First-principles data

compound  space group  system  functional  remark  result
Ga3Al2P2Sb3  Cm  (010) surface, 8.3 Å film  HSE06  -  EA 3.85 eV
Rb2AgAuH6  I4/mmm, No. 139  neutral vacant Ag site (Va(Ag)), supercell of 40 atoms  HLE16  -  net spin magnetic moment per cell 1 μ_B; largest local spin magnetic moment μ_spin 0.122 μ_B
MgYScAl  F-43m, No. 216  -  r2SCAN+rVV10  doubtful: it includes the strain energy of another functional's geometry  E_f -0.32 eV/atom
Sr2CaO3  Fddd, No. 70  Sc on the Ca site (Sc(Ca)), 1 in every 4 substituted  GGA-PBEsol  -  substitution energy E_sub 0.33 eV
TaW3S7Se  Cm, No. 8  Sb on the S site (Sb(S)) (site 2 of 7), 1 in every 14 substituted  SG4  -  average DOS within approximately ±0.4 eV of the Fermi level 0.409 states/eV per atom
wolframite-type ScNbO4  P2/c, No. 13  Mn on the Sc site (Mn(Sc)), 1 in every 4 substituted  r²SCAN  -  net spin magnetic moment per cell 4 μ_B; largest local spin magnetic moment μ_spin 3.455 μ_B
V6W  P-1, No. 2  -  LDA  -  average DOS within approximately ±0.4 eV of the Fermi level 1.465 states/eV per atom
ordered Hf0.5Ti0.5O2  P-421m, No. 113  N on the O site (N(O)) (next to 2 Hf and 1 Ti), 1 in every 16 substituted  GGA-PBEsol  -  net spin magnetic moment per cell 1 μ_B; largest local spin magnetic moment μ_spin 0.482 μ_B